Computed values

PBE0-D3(BJ)/SMD//B3LYP-D4 with no outer waters predicts that the aqueous conversion of [CoCl3(OH)(H2O)2]⁻ (octahedral, singlet) to [CoCl3(OH)(H2O)]⁻ (trigonal bipyramidal, quintet) (any H2O consumed or released counted as liquid water) (remark: not checked against measurements; a closed shell was kept, though an open one is lower) has a standard-state Gibbs free energy change (25 °C) of -69.3 kJ mol⁻¹.

optB88-vdW//rev-vdW-DF2 predicts that the reaction Rh(CH3CH(CH2)CH3)(PF3)2* → Rh(CH3C(CH2)CH3)(PF3)2* + H* on Al/Rh-terminated RhAl(110) (remark: the same calculation in rev-vdW-DF2 missed its lab check; further bonds break past the saddle) has an activation energy from the adsorbed reactant of 0.54 eV.

DFT-HSE06 gives a N antisite on the Ga site (NGa) in wurtzite gallium nitride (charge -1, spin 1/2, about Cs symmetry, nucleus: Ga with 4 N at 1.85 to 1.97 Å, 3.65 Å from the atom with the most spin, mean of 2 alike) (remark: the isotropic part lacks core polarization) a ⁶⁹Ga principal hyperfine coupling constant (smallest in magnitude) of -8.82 MHz, a gallium-69 hyperfine parameter along the principal axis of second-strongest coupling of -9.04 MHz and a gallium-69 hyperfine parameter along the principal axis of strongest coupling of -10.0 MHz.

r2SCAN+rVV10//rev-vdW-DF2 predicts that the reaction NH* + O* → OH* + N* on Mo(321) (remark: the same calculation in rev-vdW-DF2 missed its lab check) has an activation energy relative to the separately adsorbed reactants of 1.00 eV.

scalar-relativistic ωB97M-V gives a neutral Ne atom interacting with a neutral Cs atom in vacuum (lowest-energy state found, with respect to the isolated atoms) (remark: not checked against measurements) an E$_{int}$ at R = 2 Å of 2.813 eV, an E$_{int}$ at R = 2.2 Å of 1.351 eV, an E$_{int}$ at R = 2.4 Å of 0.636 eV, an E$_{int}$ at R = 2.6 Å of 0.298 eV, an E$_{int}$ at R = 2.8 Å of 0.142 eV and an E$_{int}$ at R = 3 Å of 0.073 eV.

LDA on r2SCAN+rVV10 geometries gives a free-standing (100) film of 8 cation layers cut from tetragonal (P42/nmc) ZrO2 (indexed on a 3.6 × 3.6 × 5.2 Å cell, with 1 × (3 O replaced by 2 N) on each face per 37 Å² cell) (remark: not checked against measurements; it may have no barrier to the lower form; rough, as the bare film leaves this phase; only metastable) a reaction energy per 3 O replaced by 2 N in the bare film, consuming NH$_{3}$ and releasing H$_{2}$O (negative if favorable) of 4.900 eV.

DFT-r2SCAN predicts that polar orthorhombic (Pca21) ZrO$_{2}$ with Sr on 6.25% of the cation sites and Mo on 6.25% of the cation sites (fully relaxed, single Zr$_{28}$Sr$_{2}$Mo$_{2}$O$_{64}$ SQS) (remark: the polar phase is strongly distorted; functionals disagree widely) has a direction-averaged clamped-strain static permittivity of 55.6, a clamped static relative permittivity along a (long axis) of 23.5, a strain-clamped static dielectric constant ε$_{bb}$ of 35.7 and a static dielectric constant parallel to the polarization axis c at constant strain of 107.8.

ωB97M(2)//PBE0-D3(BJ) predicts that the gas-phase reaction CuCp(OH2) → CuCp + H2O (remark: this method missed its lab check) has an enthalpy of bond dissociation at 298 K of 90.9 kJ mol⁻¹.

DFT-r2SCAN predicts that sulfur on an arsenic site at a coherent twin boundary (CTB) on (111) in indium arsenide in No. 216 (rotational twin, charge state +1) (remark: not checked against measurements) has a dopant segregation energy at the site closest to the fault plane, taken from the side of the polar fault with the lower dopant energy, negative values meaning segregation is favored of -0.016 eV.

ωB97M(2)//PBE0-D3(BJ) predicts that the gas-phase reaction GaCl → Ga + Cl (remark: not checked against measurements) has an enthalpy of bond dissociation at 298 K of 460.6 kJ mol⁻¹.

DFT-r2SCAN gives GeSb$_{3}$Zr$_{5}$ in No. 193 (at the r2SCAN equilibrium geometry) a ⟨v$_{F}$⟩ of 3.94 ×10⁵ m/s.

DD-PBE0 predicts that interstitial H in amorphous Ga-Zn-O with an Ga/Zn atomic ratio of 1/5 (150-atom supercell, sample 3) (remark: a learned potential made the glass; the activation energy is too high, to judge by measurements) has a long-range migration barrier from the lowest-energy site, charge state +1 of 1.07 eV.

DFT-r2SCAN predicts that a substrate-free layer, 1.18 nm thick, parallel to the (111) plane of scandium trialuminide in No. 221 (5 atomic layers thick, top surface covered by an ordered hydrogen overlayer at 3.5 atoms nm⁻², T = 300 K, current ∥ [1-21]) (remark: not checked against measurements) has a ballistic Landauer conductance per width of 4.76 G₀/nm, a ballistic conductance normalised to cross-sectional area of 0.313 ×10¹⁵ S/m², a (G$_{bal}$/A)/(G$_{bal}$/A)_bulk of 0.556, a σ/σ$_{bulk}$ (same constant τ) of 0.289 and a ballistic conductance ratio G/G$_{clean}$ (same crystallographic direction) of 0.922.

rev-vdW-DF2//r2SCAN+rVV10 gives the reaction Si-H* + RuCpEt(CO)2 → Si-Ru(C5H5)(CO)2* + C2H6 (RuCpEt(CO)2 = dicarbonyl(cyclopentadienyl)(ethyl)ruthenium) on Si(100)-(2×1), with one H on each dimer atom (1.18 nm² cell) (remark: r2SCAN+rVV10 missed its lab check on barriers; a lower path may exist) an E$_{a}$ from the adsorbed state of 1.94 eV and a transition-state energy referenced to the reactants at infinite separation of 1.46 eV.

r2SCAN+rVV10 predicts that tetragonal (P42/nmc) Hf0.5Zr0.5O2 with Ge on 6.25% of the cation sites (clamped to the polar phase's (111) plane at 0% biaxial strain, in its own lowest orientation, one quasi-random Hf15Zr15Ge2O64 cell) has a mean atomic charge of Ge from Bader analysis of 2.49 e, a mean atomic charge of Hf from Bader analysis of 2.73 e, a mean atomic charge of Zr from Bader analysis of 2.70 e and a mean atomic charge of O from Bader analysis of -1.35 e.

rev-vdW-DF2 gives CH$_{3}$CH(CH$_{3}$)NCHCH(ads) → CH$_{3}$C(CH$_{3}$)NCHCH(ads) + H(ads) on Si-terminated NiSi$_{2}$(111) (remark: not checked against measurements) a surface reaction energy ΔE, each adsorbate in its own cell of 0.77 eV.